Calculated properties

r2SCAN+rVV10 run on TiSiN₂F (R3m, No. 160) finished: optical transmission window width above the lowest-energy plasmon = 1.59 eV, width of the spectral range with hyperbolic behavior = 1.08 eV, metric chroma (C*) = 15, CIE 1976 lightness (L*) = 36, a* = -1, b* value = -15